Computed values

the reaction AlCpCl* → Al(Cp)* + Cl* on Al/Co-terminated CoAl(110) was studied in RPBE//rev-vdW-DF2 (remark: this method puts whole depositions too far uphill), where its reaction energy (each species adsorbed separately) equals -0.14 eV.
Within optB88-vdW//rev-vdW-DF2, the elementary step SiCl2I* → SiCl2* + I* on the Ni-terminated (100) surface of δ-Ni2Si (axes b < a < c) (remark: not checked against measurements; a bond is so stretched that an adsorbate may be little more than its pieces) is found to have a reaction energy (each species adsorbed separately) of -0.26 eV.
Within optB88-vdW//r²SCAN+rVV10, the reaction Ge-H* + SiMe3(NMe2) → Ge-SiMe3* + HNMe2 (SiMe3(NMe2) = (dimethylamino)trimethylsilane) on germanium (100) surface, 2×1 dimer reconstruction, with one hydrogen atom on each dimer atom (surface cell area 1.28 nm²) (remark: not checked against measurements) is found to have a reaction energy (from the separated reactants to the adsorbed products) of -0.58 eV, a reaction energy (from the separated reactants to the separated products) of -0.19 eV and a desorption energy of the gaseous product of 0.39 eV.
The reaction SiMe3(NMe2) → SiMe3* + NMe2* (SiMe3(NMe2) = (dimethylamino)trimethylsilane) on bare amorphous Al2O3 (1.11 nm² cell) was studied in optB88-vdW//r²SCAN+rVV10 (remark: not checked against measurements; one patch of a glass that a learned potential made), where its reaction energy (from the separated reactants to the adsorbed products) equals -2.21 eV.
the reaction TaI5* + AlI3* → AlI4* + TaI4* on Al-terminated Al3Ta(110) was studied in optB88-vdW//rev-vdW-DF2 (remark: this method puts whole depositions too far uphill; a bond is so stretched that an adsorbate may be little more than its pieces), where its reaction energy (each species adsorbed separately) equals -0.61 eV.
the reaction CCHCH2CHCCH2CH2CHO* → CCHCH2CHCCH2CH2CO* + H* on Ir(111) was studied in r²SCAN+rVV10//rev-vdW-DF2 (remark: not checked against measurements), where its reaction energy (each species adsorbed separately) equals -0.90 eV.
Within rev-vdW-DF2//r²SCAN+rVV10, the reaction H* + H* → H2(g) (recombinative desorption) at two neighbouring top atoms (N-H and N-H) on H-covered GaN(000-1) (H on three top atoms in four, 1.05 nm² cell) (remark: not checked against measurements) is found to have a reaction energy (to the separated products) of 4.78 eV.
PtCl2(CO)* ⟶ PtCl(CO)* + Cl* at the Si-terminated (011) facet of PtSi (lattice constants b < a < c) was studied in optB88-vdW//rev-vdW-DF2 (remark: this method puts whole depositions too far uphill), where its reaction energy (each species adsorbed separately) equals -1.13 eV.
The etch step *WOF2 + *F → WOF3(g) (the W is an adatom, and takes F from the terrace) on W(110) with 8.0 F/nm² on the terrace (1.13 nm² supercell) was studied in RPBE//r²SCAN+rVV10 (remark: not checked against measurements; the open-shell product is less sure), where its reaction energy (to the separated products) equals 2.10 eV and its desorption energy of the gaseous product equals 2.29 eV.
Within RPBE//rev-vdW-DF2, CH3C(CH)NCHC(ads) → CH3C(CH)N(ads) + CHC(ads) on CoSi2(111) with Si termination (remark: not checked against measurements) is found to have a reaction energy (each species adsorbed separately) of 0.27 eV.
N2* cracking to 2 atomic N* on a CoSi(100) slab with an Co/Si mixed termination was studied in rev-vdW-DF2 (remark: not checked against measurements), where its reaction energy (each species adsorbed separately) equals 0.89 eV.
Within r²SCAN+rVV10//rev-vdW-DF2, the reaction H2* → 2 H* on Ru(10-15) precovered with 5.9 C2H5 per nm² (1.35 nm² cell) (remark: not checked against measurements; the layer rearranges into a lower form than its reference; it may split as it lands; the search may have missed a lower arrangement of the layer) is found to have a reaction energy (each species adsorbed separately) of -1.01 eV.
Within r²SCAN+rVV10//rev-vdW-DF2, conversion of surface-bound cyclo[C(CHCH3)CHCH(O)CHCHCH] to cyclo[C(CHCH2)CHCH(O)CHCHCH] by O adatoms, with OH* as co-product, on Mo(111) (remark: not checked against measurements) is found to have a reaction energy (each species adsorbed separately) of 0.18 eV.
Within RPBE//rev-vdW-DF2, the reaction Ti(CH3CH(CH3)O)2* → Ti(CH3CH(CH3)O)* + CH3CH(CH3)O* on Si-terminated C49-TiSi2(021) (axes a < c < b) (remark: this method puts whole depositions too far uphill; the surface itself rearranges) is found to have a reaction energy (each species adsorbed separately) of -0.48 eV.
conversion of the ring species cyclo[C(CHCH)CCHCHCH]* to cyclo[C(CHC)CCHCHCH]* with release of H* onto Rh(211) was studied in r²SCAN+rVV10//rev-vdW-DF2 (remark: not checked against measurements; the slab's lower magnetic state isn't used), where its reaction energy (each species adsorbed separately) equals -0.16 eV.
Within HSE06-D3(BJ)//r²SCAN+rVV10 with a ωB97M-V cluster correction, the etch step (*Si)SiF3 + HF(g) + HF(g) → *SiH + HF(g) + SiF4(g) (HF breaking the last Si-Si back bond, with a second HF as the proton's relay; once the site has reacted with 2 HF) on H-terminated Si(110) (one H per surface Si atom) (cell area 1.25 nm²) (remark: not checked against measurements; may include the relief of strain in an etched pit) is found to have a reaction energy (from the separated reactants to the separated products) of -2.60 eV, a reaction energy (from the separated reactants to the adsorbed products, before desorption) of -3.05 eV and a desorption energy of both gaseous products of 0.46 eV.
Within rev-vdW-DF2, the reaction chd* → cyclo[CH2CHCHCHCHCH]* + H* on Si-terminated tetragonal MoSi2(112) (chd: 1,3-cyclohexadiene) (remark: not checked against measurements) is found to have a reaction energy (each species adsorbed separately) of 0.10 eV.
Within r²SCAN+rVV10//rev-vdW-DF2, the reaction CH3CH2CHC* → CH3CHCHC* + H* on Al-terminated Al3Ti(110) (remark: not checked against measurements) is found to have a reaction energy (each species adsorbed separately) of 0.31 eV.
Within optB88-vdW//r²SCAN+rVV10, the reaction Mo(C6H6)(C6H6·H)* + H2 → Mo(C6H6·H)(H2)* + C6H6 (with further changes of bonds, with the co-reactant's H-H bond parted) on amorphous SiO2 with 4.1 OH per nm², carrying the product of O-H* + Mo(C6H6)2 → O-Mo(C6H6)(C6H6·H)* (surface cell area 1.45 nm²) (remark: not checked against measurements; one patch of a glass that a learned potential made; other bonds change too; the precursor's own reaction is doubtful; the slab has a lower form) is found to have a reaction energy (from the separated reactants to the separated products) of 1.32 eV.
The reaction [C2H3O2]* + Ru(tmm)(CO)3 → [C2H3O2]Ru(tmm)(CO)2* + CO (Ru(tmm)(CO)3 = tricarbonyl(trimethylenemethane)ruthenium) at a full inhibitor layer of acetic acid (bound by AcOH + OH* → C2H3O2* + H2O; 6.7 per nm²) on amorphous HfO2 with 6.7 OH per nm² (1.19 nm² cell) was studied in rev-vdW-DF2//r²SCAN+rVV10 (remark: not checked against measurements; one patch of a glass that a learned potential made), where its reaction energy (from the separated reactants to the adsorbed products) equals 0.65 eV and its reaction energy (from the separated reactants to the separated products) equals 0.86 eV.
*CNH2 → *CNH + *H over Cu(111) was studied in r²SCAN+rVV10//rev-vdW-DF2 (remark: not checked against measurements), where its reaction energy (each species adsorbed separately) equals 0.02 eV.
the reaction COH* → OH* + C* on Sc/Si-terminated ScSi(010) (axes c < a < b) was studied in optB88-vdW//rev-vdW-DF2 (remark: not checked against measurements; the program warned about an electronic state), where its reaction energy (each species adsorbed separately) equals -1.72 eV.
the reaction Ni(Me-amd)* → Ni* + Me-amd* on Al/Ni-terminated NiAl(110) (Me-amd: N,N'-dimethylacetamidinate) was studied in r²SCAN+rVV10//rev-vdW-DF2 (remark: this method puts whole depositions too far uphill), where its reaction energy (each species adsorbed separately) equals 0.32 eV.
Within r²SCAN+rVV10, the reaction Si-N + HF → Si-F + H-N of one molecule with one Si-N bond in amorphous SiBCN (hydrogen content 8 at.%, cell composition Si28B24N54C8H10) (attack at Si bearing 3 N and 1 C, one 1.67 Å bond chosen as representative, leaving N attached to 3 Si with its other bonds 124° and 140° from it) (remark: this method missed its lab check on reaction energies; the glass is a bond-switching model; other bonds change too; this glass's gap and easiest reactions may be those of defects; the molecule falls apart with no barrier; the attacked bond doesn't fully break) is found to have a reaction energy (from the free gas and the empty glass, negative if favourable) of 0.16 eV.
Within rev-vdW-DF2, the NbBr5 + SiH3 → NbBr4 + SiH3Br reaction with all species adsorbed on Si-terminated NbSi2(10-12) (remark: this method puts whole depositions too far uphill) is found to have a reaction energy (each species adsorbed separately) of -0.23 eV.
SiH2Cl2(ads) → SiH2Cl(ads) + Cl(ads) on Si-terminated tetragonal WSi2(112) was studied in rev-vdW-DF2 (remark: not checked against measurements), where its reaction energy (each species adsorbed separately) equals -1.27 eV.
the reaction SiIN(C(CH3)(NCH3))(CH3)* → SiN(C(CH3)(NCH3))(CH3)* + I* on Ru/Si-terminated CsCl-type RuSi(110) was studied in RPBE//rev-vdW-DF2 (remark: not checked against measurements), where its reaction energy (each species adsorbed separately) equals 0.24 eV.
The reaction Si-O + H2S → Si-SH + H-O of one molecule with one Si-O bond in Si27C18O45H54 model of organosilicate glass (SiCOH) with a methyl-to-silicon ratio of 2:3 (on average for 3 bonds taken as representative) was studied in r²SCAN+rVV10 (remark: this method missed its lab check on reaction energies; the glass is a bond-switching model), where its reaction energy (from the free gas and the empty glass, negative if favourable) equals 0.76 eV.
Within RPBE//rev-vdW-DF2, H atom transfer from adsorbed CH3C(CH2)NH to the Si-terminated NiSi2(111) surface, leaving CH3C(CH2)N* (remark: not checked against measurements) is found to have a reaction energy (each species adsorbed separately) of 0.31 eV.
the reaction ZrCl4* + SiH3* → ZrCl3* + SiH3Cl* on Si-terminated ZrSi2(021) (axes c < a < b) was studied in r²SCAN+rVV10//rev-vdW-DF2 (remark: this method puts whole depositions too far uphill), where its reaction energy (each species adsorbed separately) equals 0.93 eV.
The reaction Si-O + NH3 → Si-NH2 + H-O of one molecule with one Si-O bond in BPSG with an atomic ratio B:P:Si = 3:2:14 (modeled as Si28B6P4O75) (minimum over the sampled bonds of this type) was studied in r²SCAN+rVV10 (remark: this method missed its lab check on reaction energies; the glass is a bond-switching model), where its reaction energy (from the free gas and the empty glass, negative if favourable) equals -0.25 eV.
The etch step *Nb + *Cl → NbCl(g) (the Nb is an adatom, and takes Cl from the terrace) on Nb(110) with 0.8 Cl/nm² on the terrace (1.23 nm² supercell) was studied in RPBE//r²SCAN+rVV10 (remark: not checked against measurements; its electronic state is in doubt), where its reaction energy (to the adsorbed products, before desorption) equals 0.23 eV.